Simulation summary

Formula & Space group & System & Functional & Calculated band gap [eV] \\
\hline
(100)-oriented tetragonal NaAg2Cl3 surface & I4/mmm, no. 139 & 9.7 Å thin film & HISS & 3.69 \\